{"formula": "chalcopyrite magnesium germanium phosphide", "case": "point defect Se_Ge, dopant: Se, 12.5%", "xc": "mBJ", "remark": "doubtful", "computed largest gap near EF [eV]": 0.693, "experiment": "undoped MgGeP2 (sphalerite, F-43m): band gap 2.0 eV"}
{"formula": "NaPbIrH₆ (sodium lead iridium hydride)", "sg": "F4̄3m, No. 216", "xc": "DFT (r2SCAN)", "formation energy from the elements [eV/atom]": -0.22}
{"formula": "TiP₂O₆F₂", "sg": "P3̄, No. 147", "case": "2D sheet, layer number N = 1", "xc": "HSEsol", "ionization potential [eV]": 9.69}
{"formula": "Sr₂MgTeO₆", "sg": "C2/m, No. 12", "case": "point defect Cl_O (5-fold site), sublattice concentration 1/24", "xc": "DFT (r2SCAN)", "substitution energy E_sub [eV]": 4.14}